DFT results

| Compound | Space group | Method | Volume per atom [Å³/atom] |
|---|---|---|---|
| Mn₄WIn₃ | P4/mmm | PBEsol | 15.3 |
| Ti₄CoPd | P4/mmm | PBEsol | 14.6 |